Computed values

S substituting for Si at the coincidence interface of B20 CoSi(001) with Ta-terminated WC-type TaN(0001) (one solute atom per 1.54 nm², matched at 8:21 surface cells, rotated by 0°, TaN strained by -0.5% and -1.5%) was studied in r2SCAN (remark: this method missed its lab check; an idealized interface, with no sites tried inside the TaN; the host has moments that may be an artifact; the interface was relaxed in a higher electronic state; the conductor would break within itself first), where its Rice-Wang change in work of separation per solute atom, solute on the TaN fracture surface (negative if embrittling) equals -2.14 eV and its change in ideal work of separation per unit area on solute segregation, solute remaining on the TaN surface equals -0.22 J/m².

Within r2SCAN+rVV10, the reaction Ga* + 3 F* + 2 CH3CN(g) → Ga vacancy + GaF3(CH3CN)2(g) at a top Ga atom (originally bonded to 3 F and 2 O) on fluorinated β-Ga$_2$O$_3$(010) with 11.6 F/nm² (surface area of 1.37 nm² per cell) (remark: not checked against measurements; the surface is metastable, as it has a lower form) is found to have a ΔE$_{rxn}$ per atom removed (overall reaction) of 3.25 eV.

An In atom (neighbours O at 2.13, 2.18, 2.18, 2.23, 2.25 and 2.31 Å; nearest metal Zn at 3.17 Å; 3.55 Å from the defect) at interstitial H (charge 0; as H on metal; nearest metals Zn at 1.8 Å, In at 2.4 Å, Zn at 2.6 Å, In at 2.7 Å and Zn at 2.8 Å) in low-density a-InGaZnO$_4$ model with ρ = 5.24 g·cm⁻³ was studied in r2SCAN (remark: a learned potential made the glass; the structure isn't a minimum in HSE06; this method's Ga and In couplings were 30 to 70% too small in two measured radicals; the isotropic part lacks core polarization; this form is never the stable one in HSE06), where its ¹¹⁵In hyperfine tensor average (A$_{xx}$ + A$_{yy}$ + A$_{zz}$)/3 equals -37.6 MHz, its principal hyperfine parameter A$_{ii}$ of ¹¹⁵In (smallest in magnitude) equals -36.8 MHz, its A$_{mid}$(¹¹⁵In) (hyperfine principal value of intermediate magnitude) equals -37.5 MHz and its ¹¹⁵In hyperfine coupling tensor principal component (largest in magnitude) equals -38.5 MHz.

Within scalar-relativistic r2SCAN, an isolated pair of neutral Be and Pt atoms (lowest electronic state found, relative to the separate atoms) (remark: not checked against measurements; lacks spin-orbit coupling, which matters here) is found to have an interaction energy at a separation of 1.3 Å of 4.741 eV, an interaction energy at a separation of 1.4 Å of 1.007 eV, an interaction energy at a separation of 1.5 Å of -1.305 eV and an interaction energy at a separation of 1.6 Å of -2.674 eV.

polar orthorhombic (Pca21) ZrO2 with Ge on 6.25% of the cation sites ((111) film at -2% biaxial strain, one quasi-random Zr30Ge2O64 cell, uniform polarization reversal with the polar and spacer layers swapping roles) was studied in LDA (remark: the same calculation in r2SCAN+rVV10 missed its lab check; probably an upper bound; real films switch at far lower fields), where its intrinsic coercive field from the maximum slope of the switching path, forward equals 9.1 MV/cm and its intrinsic switching field from the maximum slope of the energy path, backward equals 9.1 MV/cm.

an isolated H⁰–Sc⁰ atom pair (pair energy minus the sum of the isolated-atom energies, lowest state found) was studied in scalar-relativistic MP2 (remark: not checked against measurements), where its interaction energy at a separation of 0.6 Å equals 39.61 eV, its interaction energy at a separation of 0.7 Å equals 23.61 eV, its interaction energy at a separation of 0.8 Å equals 14.47 eV, its interaction energy at a separation of 0.9 Å equals 8.839 eV, its interaction energy at a separation of 1 Å equals 5.121 eV and its interaction energy at a separation of 1.1 Å equals 2.564 eV.

Within r2SCAN, an O atom (neighbours In at 2.07 Å (which has 4 O), Zn at 2.10 Å (5 O), In at 2.12 Å (5 O), In at 2.16 Å (5 O); 2.83 Å from the defect) with the most spin in its sphere at an O vacancy (charge +1; the missing O was bonded to 3 In; nearest metals In at 2.2 Å, In at 2.2 Å, In at 2.4 Å, Zn at 3.2 Å and Zn at 3.4 Å) in amorphous In-Zn-O with In:Zn = 1:1 (remark: not checked against measurements; a learned potential made the glass; it may ionize in a larger cell; this form is never the stable one in HSE06) is found to have a ¹⁷O isotropic hyperfine coupling constant of -84.0 MHz, a smallest-magnitude ¹⁷O A-tensor principal component of -68.0 MHz, an intermediate-magnitude ¹⁷O A-tensor principal component of -69.0 MHz and a ¹⁷O hyperfine principal value (largest in magnitude) of -115 MHz.

Within rev-vdW-DF2//r2SCAN+rVV10, a rearranged configuration of a-Si$_3$N$_4$ with surface NH$_2$ and NH after Cl-for-NH$_2$ substitution at 3.4 nm⁻² (surface area of 1.16 nm² per cell) (remark: a rebuilt layer, which a real surface needn't reach; one patch of a glass that a learned potential made) is found to have a modification-induced vacuum level shift, measured against the potential deep inside the slab of 1.20 eV.

Within ωB97M-V without VV10//ωB97X-D3(BJ), gaseous Zn(allyl)2 (name: bis(allyl)zinc) (remark: not checked against measurements) is found to have an isotropic static electronic polarizability of 15.8 Å3.

Within r2SCAN, LuNi$_2$Al$_3$ (P6/mmm, no. 191) (relaxed using the r2SCAN functional) is found to have a G/A (ballistic) across (0001) of 0.494 ×10¹⁵ S/m², a G/A (ballistic) across (10-10) of 0.428 ×10¹⁵ S/m², a G/A (ballistic) across (11-20) of 0.425 ×10¹⁵ S/m² and a G/A (ballistic) across (10-11) of 0.510 ×10¹⁵ S/m².

Within PBEsol + dilute-defect thermodynamics, Rh$_{i}$ in RhAl (Pm-3m, no. 221) (Rh-Rh dumbbell on the Rh site, approximately along ⟨101⟩) (remark: not checked against measurements) is found to have an effective formation energy at 300 °C in the stoichiometric crystal of 7.17 eV, an apparent defect formation energy at 300 °C, 0.2 at.% excess Al of 8.10 eV and an apparent defect formation energy at 300 °C, 0.2 at.% excess Rh of 6.21 eV.

Within PBE0-D3(BJ)//ωB97X-D3(BJ), the gas-phase dissociative electron attachment e⁻ + C5Me5 → C9H12 (SMILES CC1=C(C)C(C)=C(C)[C]1) + CH3⁻ (parent molecule: pentamethylcyclopentadienyl radical) (remark: not checked against measurements) is found to have a 0 K thermochemical limit for the reaction of 4.52 eV.